Computed values

FeCo2Ir2ZnGa2 [No. 99] by DFT-PBEsol → ΔE_f -0.26 eV/atom